Task: estimate the r2SCAN+D3(BJ) result for Hg substituting for Au in CsCl-type CsAu [Pm-3m] (1 in 16) (remark: doubtful: it includes the strain energy of another functional's geometry).
Answer: energy of substitution 0.4 eV

Q: What does r2SCAN give for the cobalt aluminum silicide CoAl2Si2 [C2/m]?
A: The formation energy from the elements is -0.2 eV per atom.

Task: estimate the SOGGA11 result for a neutral Zn vacancy (VZn) (site 1 of 3) in strontium zinc germanide Sr4Zn3Ge [Pmm2] (32 atoms/cell).
Answer: density of states N(E) averaged over approximately EF ± 0.4 eV 0.718 states/eV per atom

Q: What does r2SCAN+SOC give for Sr-site Y (YSr) in strontium titanium oxide SrTi4O8 [R-3m] (1 in every 4 substituted)?
A: The density of states N(E) averaged over approximately EF ± 0.4 eV is 0.534 states/eV per atom.